Computed values

Crystal, Case, Functional, Remark, "Core-level Hf 4f7/2 binding energy (from the vacuum level of the adsorbate-free surface, calibrated to one measured line) [eV]"
bare monoclinic-phase HfO2 (001) substrate, "surface Hf atom (bonded to 6 O and H; 1.2 Å below the adsorbate-free surface's top heavy atom) beside intact adsorbed SiH4, 0.95 nm⁻² coverage", HSE06 ΔSCF on r²SCAN+rVV10 geometries, "its lab check passed, but had no case like this; the surface is metastable, as it has a lower form; its calibration, in a metal, may not carry over; at best metastable, as a reacted form is lower; a bond of the surface opens; less sure for a transition metal in a compound", 22.17